Calculated properties

Formula, System, Method, Remark, Result
H-decorated N vacancy close to the interface of Si3N4 on Si(001), 0.3 Å into the a-Si3N4 from interface 1, r²SCAN, one site in one model; the passivant doesn't stay bonded at the defect; this method missed its lab check, "N-H bond length, charge state +2 1.029 Å; harmonic N-H stretching-mode wavenumber (q = +2) 3195 1/cm; anharmonic nitrogen-hydrogen stretching wavenumber, charge +2 2946 1/cm; harmonic N-D stretching-mode wavenumber in the +2 charge state 2335 1/cm; anharmonic ν(N-D), q = +2 2203 1/cm"
regular As-As bond with added NH near the interface of Al2O3 on As-terminated GaAs(001), "depth 1.0 Å in the GaAs, upper As-terminated (001) face against Al2O3, interface 1", r²SCAN, one site in one model; the passivant doesn't stay bonded at the defect; this method missed its lab check, "N-H bond length, charge state -2 1.016 Å; harmonic N-H stretching-mode wavenumber (q = -2) 3470 1/cm; anharmonic nitrogen-hydrogen stretching wavenumber, charge -2 3307 1/cm; harmonic N-D stretching-mode wavenumber in the -2 charge state 2535 1/cm; anharmonic ν(N-D), q = -2 2448 1/cm"